DFT results

A substitutional S impurity at the O site in α-aluminium oxide (R-3c, #167) (total spin moment of 0 μB in the +4 charge state and 1 μB in the +3 charge state) was studied in r2SCAN (remark: it has rearranged away from the named sites; one charge is never the lowest (negative U); an unsure charge correction; such energies were too low in their lab check), where its vertical emission energy for radiative electron capture at charge state +4 equals 2.26 eV, its vertical electron photoionization energy of the defect in charge state +3 equals 7.15 eV and its E_abs for hole photoemission to the valence band from q = +4 (vertical) equals 4.89 eV.
A substitutional Ir impurity at the Hf site in baddeleyite-type hafnium dioxide (total spin moment of 0 μB in the +1 charge state and 1 μB in the 0 charge state) was studied in r2SCAN (remark: the spin is unsure; a lower electronic state was found; such energies were too low in their lab check), where its vertical emission energy for radiative electron capture at charge state +1 equals 2.21 eV.